(100) La2Rh2In surface (P4/mbm), t_film = 7.6 Å
functional: MS-B86bl
WF: 1.98 eV

(100) SrMnNiGe2 surface (I-4m2), t_film = 4.1 Å
functional: r2SCAN
WF: 3.09 eV

(110) YSc2Pd3 surface (P4/mmm), t_film = 9.4 Å
functional: PBEsol
WF: 3.42 eV

(0001) Rh3Pt surface (P63/mmc), t_film = 6.6 Å
functional: rev-vdW-DF2
WF: 5.70 eV